Crystal, Symmetry, Case, Theory, Result
orthorhombic ordered Sn₀.₇₅Ge₀.₂₅O₂, Immm, "fluorine replacing oxygen (F(O)) (site 1 of 3), substituted fraction x = 1/16", DFT (r2SCAN), substitution energy 0.37 eV
gallium(III) antimonide (GaSb), -, "(110) surface plane, 13.0 Å thick film", DFT-PBEsol, average nearest-neighbor distance 2.638 Å; film thickness (nucleus to nucleus) 11.37 Å; shortest nearest-neighbor distance 2.623 Å